Q: What does r2SCAN+rVV10 give for the reaction Si-O + HF → Si-F + H-O of one molecule with one Si-O bond in amorphous Hf2Si2O5N2 (mean over 3 typical bonds) (remark: this method missed its lab check on reaction energies; a learned potential made the glass; the search is unsure in glasses with a metal; many such bonds gave no path; at some sites the attacked bond doesn't fully break)?
A: The energy change on reaction, starting from the free gas and the gas-free glass (negative when favoured) is -0.23 eV.

Task: estimate the optB88-vdW//r2SCAN+rVV10 result for the reaction HfCp(OMe)3 → C8H13HfO3* + H* (by C-H scission; HfCp(OMe)3 = (cyclopentadienyl)trimethoxohafnium) on clean copper (111) surface (0.88 nm² cell) (remark: not checked against measurements).
Answer: annealed-surface reaction energy, separated reactants to adsorbed products -0.60 eV

Task: estimate the optB88-vdW//rev-vdW-DF2 result for the reaction hfac* + HCOOH* → Hhfac* + HCOO* on Rh(111) (Hhfac: hexafluoroacetylacetone (enol), hfac: hexafluoroacetylacetonate) (remark: not checked against measurements).
Answer: reaction energy relative to isolated adsorbed species, without coadsorbate interactions -0.56 eV

Q: What does RPBE//rev-vdW-DF2 give for the elementary step SiOH* → OH* + Si* on the Si-terminated (110) surface of Mo3Si (remark: not checked against measurements)?
A: The reaction energy relative to isolated adsorbed species, without coadsorbate interactions is 0.10 eV.